First-principles data

With DFT-r2SCAN, we obtain for Zn3NiTi4 in P4/mmm a nickel electric field gradient (Vzz) of 0.02 ×10²¹ V/m².

With DFT-r2SCAN, we obtain for RhCa2SrBa in P4/mmm an atomic volume of 39.2 Å3/atom.

Calculations on ordered Cd0.2Zn0.8Se0.8S0.2 in Imm2 with DFT-r2SCAN yield a band gap pressure coefficient of 58.3 meV/GPa, a calculated hydrostatic deformation potential of the gap (dE_g/dlnV) of -3.75 eV, a calculated logarithmic volume derivative of the minimum direct bandgap of -3.75 eV and a bulk modulus (K) of 64.3 GPa.

With DFT-HSE06, we obtain for Cr2KSe4 in P2/m a calculated band gap of 0.00 eV.